Task: estimate the r2SCAN result for a Ga atom (bonded to 5 O; 3.62 Å from the defect) at an O vacancy (charge +2; the missing O was bonded to 2 In, 1 Ga and 1 Zn; nearest metals In at 2.3 Å, Zn at 2.4 Å, In at 2.5 Å, Ga at 2.8 Å and Zn at 3.3 Å) in InGaZnO<sub>4</sub> with an amorphous structure (remark: such values missed their lab check; a learned potential made the glass).
Answer: gallium-71 quadrupolar coupling C_Q -18.8 MHz and η<sub>Q</sub> 0.46